Calculated properties

- CmBr2F (#160): r²SCAN+rVV10 shifted to the HSE06 gap long-wavelength refractive index 1.93, ion-clamped dielectric constant 3.72, refractive index at 589 nm 1.97, long-wavelength Δn 0.015, double refraction for 589 nm light 0.017, constringence 34
- Li2HfO6H6 (#148): r²SCAN+rVV10 shifted to the HSE06 gap long-wavelength refractive index 1.67, ion-clamped dielectric constant 2.80, refractive index at 589 nm 1.69, long-wavelength Δn 0.025, double refraction for 589 nm light 0.023, constringence 61
- YBiP2O8 (#119): r²SCAN shifted to the HSE06 gap long-wavelength refractive index 1.85, ion-clamped dielectric constant 3.43, refractive index at 589 nm 1.88, long-wavelength Δn 0.083, double refraction for 589 nm light 0.085, constringence 46
- vivianite-type Mg3(PO4)2·8H2O: r²SCAN+rVV10 shifted to the HSE06 gap long-wavelength refractive index 1.55, ion-clamped dielectric constant 2.40, refractive index at 589 nm 1.56, long-wavelength Δn 0.028, double refraction for 589 nm light 0.028, constringence 90 [experiment: refractive index 1.543 (bobierrite, at 589 nm, greatest principal value)]
- V2Ni3Se8 (#55): r²SCAN shifted to the HSE06 gap long-wavelength refractive index 4.32, ion-clamped dielectric constant 18.6, refractive index at 589 nm 3.80, long-wavelength Δn 0.119, double refraction for 589 nm light 0.978, direct optical absorption onset E_onset at 1 μm⁻¹ 0.82 eV
- LiMgN2H18B3 (#176): r²SCAN shifted to the HSE06 gap long-wavelength refractive index 1.55, ion-clamped dielectric constant 2.40, refractive index at 589 nm 1.57, long-wavelength Δn 0.021, double refraction for 589 nm light 0.022, constringence 53
- Bi2Sr3Se6 (#166): r²SCAN+rVV10 shifted to the HSE06 gap long-wavelength refractive index 2.93, ion-clamped dielectric constant 8.58, refractive index at 589 nm 3.56, long-wavelength Δn 0.194, double refraction for 589 nm light 0.493, direct optical absorption onset E_onset at 1 μm⁻¹ 1.87 eV
- Ca3MgBr6Cl2 (C2/m): r²SCAN+rVV10 shifted to the HSE06 gap long-wavelength refractive index 1.77, ion-clamped dielectric constant 3.14, refractive index at 589 nm 1.80, long-wavelength Δn 0.024, double refraction for 589 nm light 0.026, constringence 37
- C12H8CdCl2N2 (C2/c): r²SCAN+rVV10 shifted to the HSE06 gap long-wavelength refractive index 1.91, ion-clamped dielectric constant 3.64, refractive index at 589 nm 2.00, long-wavelength Δn 0.526, double refraction for 589 nm light 0.640, constringence 13
- CsPF6 (#166): r²SCAN shifted to the HSE06 gap long-wavelength refractive index 1.38, ion-clamped dielectric constant 1.92, refractive index at 589 nm 1.39, long-wavelength Δn 0.000, double refraction for 589 nm light 0.000, constringence 120
- MgCm2VO6 (#12): r²SCAN+U shifted to the HSE06 gap long-wavelength refractive index 2.20, ion-clamped dielectric constant 4.83, refractive index at 589 nm 2.26, long-wavelength Δn 0.100, double refraction for 589 nm light 0.117, direct optical absorption onset E_onset at 1 μm⁻¹ 3.10 eV
- Mn4SiO7TeBr2 (#11): r²SCAN+U+rVV10 shifted to the HSE06 gap long-wavelength refractive index 1.98, ion-clamped dielectric constant 3.90, refractive index at 589 nm 2.03, long-wavelength Δn 0.117, double refraction for 589 nm light 0.136, constringence 24
- C16H21AlClN (#2): r²SCAN+rVV10 shifted to the HSE06 gap long-wavelength refractive index 1.71, ion-clamped dielectric constant 2.92, refractive index at 589 nm 1.74, long-wavelength Δn 0.158, double refraction for 589 nm light 0.176, constringence 29
- orthorhombic Ag2SO4 (#70): r²SCAN shifted to the HSE06 gap long-wavelength refractive index 1.80, ion-clamped dielectric constant 3.23, refractive index at 589 nm 1.82, long-wavelength Δn 0.031, double refraction for 589 nm light 0.035, constringence 43 [experiment: refractive index 1.758]
- LiSrAl3N4 (P-1): r²SCAN shifted to the HSE06 gap long-wavelength refractive index 2.08, ion-clamped dielectric constant 4.33, refractive index at 589 nm 2.13, long-wavelength Δn 0.049, double refraction for 589 nm light 0.059, constringence 30
- CuTm2TlS4 (#63): r²SCAN shifted to the HSE06 gap long-wavelength refractive index 2.57, ion-clamped dielectric constant 6.61, refractive index at 589 nm 2.75, long-wavelength Δn 0.050, double refraction for 589 nm light 0.066, direct optical absorption onset E_onset at 1 μm⁻¹ 2.33 eV
- C22H40N14S4 (#2): r²SCAN+rVV10 shifted to the HSE06 gap long-wavelength refractive index 1.75, ion-clamped dielectric constant 3.05, refractive index at 589 nm 1.78, long-wavelength Δn 0.134, double refraction for 589 nm light 0.145, constringence 26
- FeTeS (#31): r²SCAN shifted to the HSE06 gap long-wavelength refractive index 3.95, ion-clamped dielectric constant 15.6, refractive index at 589 nm 4.96, long-wavelength Δn 0.413, double refraction for 589 nm light 0.739, direct optical absorption onset E_onset at 1 μm⁻¹ 1.50 eV
- CsVP2O8 (#12): r²SCAN shifted to the HSE06 gap long-wavelength refractive index 2.04, ion-clamped dielectric constant 4.17, refractive index at 589 nm 2.32, long-wavelength Δn 0.122, double refraction for 589 nm light 0.178, direct optical absorption onset E_onset at 1 μm⁻¹ 2.52 eV
- MgEuNa2Sb2 (#26): r²SCAN+rVV10 shifted to the HSE06 gap long-wavelength refractive index 3.04, ion-clamped dielectric constant 9.22, refractive index at 589 nm 2.89, long-wavelength Δn 0.316, double refraction for 589 nm light 0.239, direct optical absorption onset E_onset at 1 μm⁻¹ 1.01 eV
- Cs2FeO4 (Pnma): r²SCAN+U shifted to the HSE06 gap long-wavelength refractive index 1.88, ion-clamped dielectric constant 3.52, refractive index at 589 nm 1.95, long-wavelength Δn 0.016, double refraction for 589 nm light 0.018, constringence 15
- C13H12Cl2N2OZn (P-1): r²SCAN+rVV10 shifted to the HSE06 gap long-wavelength refractive index 1.86, ion-clamped dielectric constant 3.47, refractive index at 589 nm 2.00, long-wavelength Δn 0.578, double refraction for 589 nm light 0.843, direct optical absorption onset E_onset at 1 μm⁻¹ 2.94 eV
- Ca3LiP2H (#62): r²SCAN shifted to the HSE06 gap long-wavelength refractive index 2.58, ion-clamped dielectric constant 6.63, refractive index at 589 nm 2.87, long-wavelength Δn 0.038, double refraction for 589 nm light 0.076, direct optical absorption onset E_onset at 1 μm⁻¹ 2.62 eV
- IrBaRb2O5 (#71): r²SCAN shifted to the HSE06 gap long-wavelength refractive index 2.29, ion-clamped dielectric constant 5.25, refractive index at 589 nm 2.82, long-wavelength Δn 0.250, double refraction for 589 nm light 0.937, direct optical absorption onset E_onset at 1 μm⁻¹ 2.10 eV
- CoLi2GeO4 (#7): r²SCAN+U shifted to the HSE06 gap long-wavelength refractive index 1.75, ion-clamped dielectric constant 3.07, refractive index at 589 nm 1.78, long-wavelength Δn 0.015, double refraction for 589 nm light 0.017, constringence 39
- TaOBrCl2 (#12): r²SCAN+rVV10 shifted to the HSE06 gap long-wavelength refractive index 2.11, ion-clamped dielectric constant 4.44, refractive index at 589 nm 2.21, long-wavelength Δn 0.129, double refraction for 589 nm light 0.172, constringence 15
- Sr5Si2As6 (#55): r²SCAN+rVV10 shifted to the HSE06 gap long-wavelength refractive index 3.10, ion-clamped dielectric constant 9.59, refractive index at 589 nm 3.34, long-wavelength Δn 0.061, double refraction for 589 nm light 0.027, direct optical absorption onset E_onset at 1 μm⁻¹ 1.01 eV
- CoK2P4O12 (#9): r²SCAN+U shifted to the HSE06 gap long-wavelength refractive index 1.57, ion-clamped dielectric constant 2.47, refractive index at 589 nm 1.58, long-wavelength Δn 0.018, double refraction for 589 nm light 0.019, constringence 76
- perovskite SrHfS3 (Pnma): r²SCAN shifted to the HSE06 gap long-wavelength refractive index 2.65, ion-clamped dielectric constant 7.03, refractive index at 589 nm 2.99, long-wavelength Δn 0.041, double refraction for 589 nm light 0.059, direct optical absorption onset E_onset at 1 μm⁻¹ 2.38 eV
- Zn2Cd2CsAs3 (#99): r²SCAN+rVV10 shifted to the HSE06 gap long-wavelength refractive index 3.29, ion-clamped dielectric constant 10.8, refractive index at 589 nm 3.89, long-wavelength Δn 0.141, double refraction for 589 nm light 0.162, direct optical absorption onset E_onset at 1 μm⁻¹ 1.39 eV
- Bi2AgK5 (#166): r²SCAN+rVV10 shifted to the HSE06 gap long-wavelength refractive index 2.77, ion-clamped dielectric constant 7.67, refractive index at 589 nm 3.60, long-wavelength Δn 0.602, double refraction for 589 nm light 2.038, direct optical absorption onset E_onset at 1 μm⁻¹ 1.24 eV
- Sn8Ba13Si6P22 (#121): r²SCAN+rVV10 shifted to the HSE06 gap long-wavelength refractive index 3.13, ion-clamped dielectric constant 9.78, refractive index at 589 nm 3.83, long-wavelength Δn 0.086, double refraction for 589 nm light 0.158, direct optical absorption onset E_onset at 1 μm⁻¹ 1.68 eV